ZrIrGa5 (No. 123), -2% biaxial strain in the (001) plane
functional: MACE-MPA-0 (machine-learned potential)
energy relative to the unstrained cell: 7.359 meV/atom
mean in-plane stress, positive in tension: -3.436 GPa

LaClAt2 (No. 160), +3% biaxial strain in the (0001) plane
functional: rev-vdW-DF2
volume: 40 Å³ per atom

PdSe (P63mc)
functional: rVV10
formation energy: -0.1 eV per atom

PtSn2 (No. 140)
functional: MACE-MPA-0 (machine-learned potential)
formation energy: -0.4 eV per atom